Within RPBE//r²SCAN+rVV10, the reaction BCl3 → BCl2* + Cl* (dissociative adsorption) on clean (111) surface of Ir (surface cell area 1.02 nm²) (remark: not checked against measurements) is found to have an energy of adsorption before reaction, with negative values for bound states of 0.21 eV, an energy change on going from the separated reactants to the product of -0.02 eV and an energy change from the separated reactants to the product, at the best site located of -0.13 eV. The reaction O-H* + InMe3 → O-InMe2* + CH4 (first ligand exchange) on α-cristobalite SiO2(101) surface with a single-silanol density of 4.9 nm⁻² (surface cell area 1.63 nm²) was studied in RPBE//r²SCAN+rVV10 (remark: not checked against measurements), where its energy of adsorption before reaction, with negative values for bound states equals 0.04 eV, its reaction energy ΔE, separated reactants → separated products equals -1.14 eV, its reaction energy ΔE, separated reactants → adsorbed products (before desorption) equals -1.05 eV and its desorption energy E_des (gaseous product) equals -0.09 eV. The reaction H(g) + F* → HF(g) (abstraction by a radical) at a surface C atom on 4H-SiC(000-1) (rest of the surface covered with H) (with H bound to one C next to the site, in a cell of 0.98 nm²) was studied in HSE06-D3(BJ)//r²SCAN+rVV10 (remark: not checked against measurements), where its energy change on reactant adsorption (adsorbed minus separated) equals -0.03 eV, its overall reaction energy ΔE (isolated reactants → isolated products) equals -1.62 eV, its ΔE (separated reactants → adsorbed products, before desorption) equals -2.04 eV and its desorption energy of the gaseous byproduct equals 0.41 eV. The etch step (*Si)2(*SiH)CH + HCl(g) → (*Si)(*SiH)CH2 + *SiCl (HCl breaking the C-Si back bond; C in place of the reacting Si atom) on (100) silicon with a 2×1 dimer reconstruction and every dimer atom singly H-terminated (1.18 nm² supercell) was studied in HSE06-D3(BJ)//r²SCAN+rVV10 with a ωB97M-V cluster correction (remark: not checked against measurements), where its energy change on adsorption of the intact reactant (negative if bound) equals -0.24 eV and its E_rxn (product minus isolated reactants) equals -0.38 eV. Within r²SCAN+rVV10, the reaction Si2H6(g) → Si2H5* + H* (dissociative adsorption) at the two atoms of one dimer (bare Ge and bare Ge) on adsorbate-free Ge(001)-(2×1) strained biaxially by +1.5% in the surface plane (surface cell area 2.64 nm²) (remark: not checked against measurements) is found to have an energy of adsorption before reaction, with negative values for bound states of -0.55 eV and an energy change on going from the separated reactants to the product of -1.80 eV. The reaction SiH4(g) → SiH3* + H* (dissociative adsorption) at the two atoms of one dimer (bare Ge and bare Ge) on clean Ge0.875Sn0.125(001)-(2×1) surface of a layer commensurate with the germanium lattice (−1.9% in-plane strain) (surface cell area 2.56 nm²) was studied in HSE06-D3(BJ)//r²SCAN+rVV10 (remark: not checked against measurements; one random arrangement of the alloy), where its energy of adsorption before reaction, with negative values for bound states equals -0.47 eV and its energy change on going from the separated reactants to the product equals -1.56 eV. Within HSE06-D3(BJ)//r²SCAN+rVV10, the reaction N-AlMe2* + NH2 → N-AlMe(CH2)* + NH3 (hydrogen abstraction by a radical; following N-H* + AlMe3 → N-AlMe2* + CH4; the grafted Al is bonded to one N and one NH2 of the surface) on (10-10) surface of AlN with one NH2 group on each outermost aluminum atom and one hydrogen atom on each outermost nitrogen atom (0.93 nm² surface cell) (remark: not checked against measurements; no other adsorption site was searched) is found to have an energy change on reactant adsorption (adsorbed minus separated) of -0.17 eV. The ligand transfer F* + BCl3 → Cl* + BFCl2, which hands Cl to a top Hf atom (originally bonded to 5 F and 1 O) on am-HfO2 with 6.7 F per nm² of surface (surface unit cell of 1.19 nm²) was studied in HSE06-D3(BJ)//r²SCAN+rVV10 (remark: not checked against measurements; one patch of a glass that a learned potential made; the surface is metastable, as it has a lower form), where its energy of adsorption before the reaction step (negative if bound) equals -1.42 eV, its overall reaction energy, separated reactants to separated products equals -0.40 eV, its reaction energy before product desorption, relative to the separated reactants equals -0.76 eV and its desorption energy of the product molecule equals 0.36 eV. Within HSE06-D3(BJ)//r²SCAN+rVV10 with a CCSD(T) cluster correction, the etch step (*N)2(*NH)SiBr + H2O(g) → (*N)2SiBr(OH)···*NH2 (H2O adding across the Si-N back bond (to *NH)) on β-Si3N4(0001) with 6.0 NH2 and 6.0 NH per nm² (1.50 nm² cell) (remark: not checked against measurements) is found to have an energy change on adsorption of the intact reactant (negative if bound) of -0.46 eV. Within HSE06-D3(BJ)//r²SCAN+rVV10, the reaction SiH2(g) + Cl* → SiH2Cl* (insertion in a surface bond) at a surface Ge atom next to Si on chlorine-terminated Si(001)-2×1 surface (surface cell area 2.36 nm²) (remark: not checked against measurements; a structure isn't fully relaxed) is found to have an energy of adsorption before reaction, with negative values for bound states of -1.97 eV and an energy change on going from the separated reactants to the product of -3.30 eV. The reaction H2S → SH* + H* (dissociative adsorption) on ruthenium (0001) surface with a quarter monolayer of oxygen adsorbed at hcp sites in a (2×2) pattern (surface cell area 1.01 nm²) was studied in r²SCAN+rVV10 (remark: not checked against measurements), where its energy of adsorption before reaction, with negative values for bound states equals -1.41 eV, its energy change on going from the separated reactants to the product equals -1.18 eV and its energy change from the separated reactants to the product, at the best site located equals -1.95 eV. The reaction N2H4(g) + H* → N2H3* + H2(g) (exchange with a surface group; the molecule's H atom bonds to the surface group's H atom, and the rest of the molecule stays on the surface) at a surface Ga atom on otherwise adsorbate-free GaN(10-10) surface (surface cell area 1.32 nm²) was studied in ωB97M-V//r²SCAN+rVV10 (remark: not checked against measurements), where its energy of adsorption before reaction, with negative values for bound states equals -2.14 eV, its reaction energy ΔE, separated reactants → separated products equals -1.16 eV, its reaction energy ΔE, separated reactants → adsorbed products (before desorption) equals -1.33 eV and its desorption energy E_des (gaseous product) equals 0.18 eV. Within r²SCAN+rVV10, the etch step CH2F2(g) → CH2F (on 1 O) + F (on 1 Al) (CH2F2 breaking its C-F bond) on clean alpha-Al2O3 (0001) (1.37 nm² supercell) (remark: not checked against measurements) is found to have an energy change on adsorption of the intact reactant (negative if bound) of -0.96 eV and an E_rxn (product minus isolated reactants) of -2.14 eV. Within RPBE//r²SCAN+rVV10, the ligand transfer F* + Ga(NMe2)3 → NMe2* + GaF(NMe2)2, which hands NMe2 to a top Hf atom (originally bonded to 6 F) on (100)-oriented HfF4 surface (surface unit cell of 1.52 nm²) (remark: not checked against measurements) is found to have an energy of adsorption before the reaction step (negative if bound) of 0.02 eV, an overall reaction energy, separated reactants to separated products of 0.27 eV, a reaction energy before product desorption, relative to the separated reactants of 0.39 eV and a desorption energy of the product molecule of -0.13 eV. The etch step HBr(g) → Br (on 1 Ga) + H (on 1 O) (HBr splitting its H-Br bond, starting over Ga and O) on fluorinated β-Ga2O3(010), with 2.9 terminal F and 8.7 bridging F per nm² (1.37 nm² supercell) was studied in HSE06-D3(BJ)//r²SCAN+rVV10 (remark: not checked against measurements; the surface is metastable, as it has a lower form), where its energy change on adsorption of the intact reactant (negative if bound) equals -0.68 eV, its E_rxn (product minus isolated reactants) equals -0.79 eV and its energy of the same dissociation (from the separated reactants to its lowest product found, which may be bonded otherwise than in the equation) equals -1.17 eV. The reaction SiH2Cl2 → SiH2Cl* + Cl* (dissociative adsorption) on clean (111) surface of Cu (surface cell area 0.88 nm²) was studied in rev-vdW-DF2//r²SCAN+rVV10 (remark: not checked against measurements), where its energy of adsorption before reaction, with negative values for bound states equals -0.36 eV, its energy change on going from the separated reactants to the product equals -0.69 eV and its energy change from the separated reactants to the product, at the best site located equals -0.80 eV.